We ran r²SCAN on a defect pair of fluorine substituting for oxygen and an oxygen-site vacancy in alpha-quartz silica (total magnetization (μB): 1 for q = +2, 0 for q = +1, metastable minimum for q = +2) (remark: one charge is never the lowest (negative U); the pair isn't bound at some charges; one charge would lose its carrier to a band; such energies were too low in their lab check) and found that its vertical transition energy for radiative electron capture, initial charge state +2 is 4.70 eV and its vertical photoionisation energy for hole release from charge state +2 is 1.90 eV. We ran r²SCAN on ZnTe (F-43m) at a substitutional In doping level of 5.6×10²⁰ cm⁻³ (Zn-site dopant fraction x = 3.12%) (neutral dopants in a periodic supercell, lattice constants fixed at the undoped r2SCAN+rVV10 values, without SOC) (remark: not checked against measurements; a negative gap means that bands overlap; its carriers are neither clearly free nor bound) and found that its calculated gap between occupied and unoccupied bands of the doped supercell at the sampled k-points is -0.144 eV. We ran PBEsol ΔSCF on r2SCAN+rVV10 geometries on a Sn atom (bonded to Ir of the surface) of intact adsorbed SnCl4 on bare Ir(111) (coverage 0.98 per nm²) (remark: its lab check passed, but had no case like this; partly dissociated, with a bond stretched by over 18%; its calibration, in a metal, may not carry over; at best metastable, as a reacted form is lower) and found that its Sn 3d5/2 core-level binding energy (CLBE, Fermi-level reference, aligned to one measured peak) is 485.17 eV. We ran HISS on interstitial hydrogen in 3C-gallium phosphide (total magnetization (μB): 0 for q = +1, 1 for q = 0, metastable minimum for q = 0) (remark: one charge is never the lowest (negative U); this method missed its lab check) and found that its donor level (+1/0) above Ev is 2.01 eV and its donor level (+1/0) below Ec is 0.53 eV.